crystal, case, method, remark, overall reaction energy per atom removed [eV]
ZnF2(110) surface with one added formula unit of ZnF2, "reaction Zn* + 2 F* + 2 Si(CH3)3(OCH3)(g) → Zn(OCH3)2(g) + 2 SiF(CH3)3(g) at the added Zn atom (originally bonded to 5 F), A = 1.65 nm² per surface cell", rev-vdW-DF2//r2SCAN+rVV10, r2SCAN+rVV10 missed its lab check on which materials etch, 1.49
HfF4 (-111) surface, "reaction Hf* + 4 F* + 4 SiCl4(g) → Hf vacancy + HfCl4(g) + 4 SiFCl3(g) at a top Hf atom (originally bonded to 6 F), A = 1.78 nm² per surface cell", HSE06-D3(BJ)//r2SCAN+rVV10, r2SCAN+rVV10 missed its lab check on which materials etch, 1.55
α-AlF3(01-12) at the hexacoordinated surface site, "reaction Al* + 3 F* + 3 H2O(g) → Al vacancy + Al(OH)3(g) + 3 HF(g) at a top Al atom (originally bonded to 6 F), A = 1.92 nm² per surface cell", ωB97M-V//r2SCAN+rVV10, r2SCAN+rVV10 missed its lab check on which materials etch, 6.92
GaF3(01-12) with one added GaF3 unit, "reaction Ga* + 3 F* + 2 Zn(C2H5)2(g) → GaF(C2H5)2(g) + 2 ZnF(C2H5)(g) at the added Ga atom (originally bonded to 6 F), 2.01 nm² cell", r2SCAN+rVV10, this method missed its lab check on which materials etch, 2.12
fluorinated m-HfO2(-111) with 18.3 F/nm², "reaction Hf* + 4 F* + 4 HBr(g) → Hf vacancy + HfBr4(g) + 4 HF(g) at a top Hf atom (originally bonded to 6 F; already out on the surface, 6.3 Å from its lattice site), reconstructed surface, 1.31 nm² cell", r2SCAN+rVV10, "this method missed its lab check on which materials etch; the surface has many rebuilt forms, and lower ones may exist; the surface is metastable, as it has a lower form", 3.35
CuCl (110) surface, "reaction Cu* + Cl* + DME(g) → Cu vacancy + CuCl(DME)(g) (DME = 1,2-dimethoxyethane) at a top Cu atom (originally bonded to 3 Cl), A = 1.60 nm² per surface cell", rev-vdW-DF2//r2SCAN+rVV10, "not checked against measurements; the whole slab distorted, so it may not be the real surface", 1.12
fluorinated anatase TiO2(101) carrying 10.3 F/nm², "reaction Ti* + 4 F* + H2(g) → Ti vacancy + TiHF3(g) + HF(g) at a top Ti atom (originally bonded to 4 O and 2 F), A = 1.16 nm² per surface cell", RPBE//r2SCAN+rVV10, r2SCAN+rVV10 missed its lab check on which materials etch, 3.09
SnF4(001), "reaction Sn* + 4 F* + CF3COOH(g) → Sn vacancy + SnF3(CF3COO)(g) + HF(g) at a top Sn atom (originally bonded to 6 F), 1.65 nm² cell", rev-vdW-DF2//r2SCAN+rVV10, r2SCAN+rVV10 missed its lab check on which materials etch, 3.25